{"compound": "an O vacancy holding one H in amorphous InGaZnO4", "system": "charge +1, with H bonded to Ga at 1.62 Å, In at 2.21 Å, and 2.58 Å from the nearest O", "method": "r2SCAN", "remark": "a learned potential made the glass; this method's wavenumbers just missed their lab check", "top harmonic frequency among the H vibrations [cm^-1]": 1650, "net atomic charge of H from Bader analysis [e]": -0.42}